Calculated properties

Formula & Space group & Theory & Result \\
\hline
monoclinic CmO(OH) & P2₁/m & DFT-r2SCAN & electron mass (along b) 0.39 m_e; electron mass (at 15° from [10−1]) 0.49 m_e; electron mass (at 6° from [101]) 0.53 m_e \\
Ca3CrN3 & Cmcm & DFT-r2SCAN & mean Bader charge (Ca) 1.42 e; mean Bader charge (Cr) 0.91 e; mean Bader charge (N) -1.73 e \\
tetragonal ZnIn₂SnAs₄ & I4̄2m & r2SCAN+rVV10 & energy above hull 6 meV/atom; cohesive energy 3.13 eV/atom; density 5.58 g/cm³; formation energy with spin-orbit coupling -0.298 eV/atom \\
orthorhombic CaFe₅P₃ & Cmcm & DFT-r2SCAN & volume 13.9 Å³ per atom \\
YNi2In5 & Immm & DFT-r2SCAN & width of hyperbolic range 0.00 eV; mean interband ε2 from 800 to 2500 nm 34 \\
orthorhombic AgCuSe & Cmcm & DFT-r2SCAN & elastic constant (C11) 103 GPa; elastic constant (C12) 60.6 GPa; elastic constant (C13) 21.1 GPa; elastic constant (C22) 99.1 GPa; elastic constant (C23) 21.3 GPa; elastic constant (C33) 44.8 GPa \\
hexagonal BaCuZn & P6̄m2 & DFT-r2SCAN & resistivity times mean free path along worst axis 16.0 ×10⁻¹⁶ Ω m² \\
CsCeCdSe3 & Cmcm & r2SCAN+rVV10 & elastic constant (C44) 7.2 GPa; elastic constant (C55) 21.9 GPa; elastic constant (C66) 15.7 GPa \\